Calculated properties

Task: estimate the B3LYP-D4/C-PCM result for the second intermediate in the aqueous cleavage of the Si-N bond of SiH3-NHSiH3 (a cluster model of hydrogen-rich nitride or polysilazane) by water (3 further explicit waters, in pure water, associative path; at this point: adduct).
Answer: Si–N distance to the leaving group 2.022 Å